Calculated properties

- cubic Y2O3, Zn_Y, charge +1, spin 1, on the Y site with 6 O at a mean 2.28 Å, about C2 symmetry, nucleus: Y with 6 O at 2.23 to 2.36 Å, 2.36 Å from the atom with the most spin, mean of 2 alike: HSE06 (remark: a lower, rearranged state exists; the isotropic part lacks core polarization) principal ⁸⁹Y hyperfine value (smallest in size) 2.31 MHz, principal ⁸⁹Y hyperfine value (middle in size) 2.46 MHz, principal ⁸⁹Y hyperfine value (largest in size) 2.79 MHz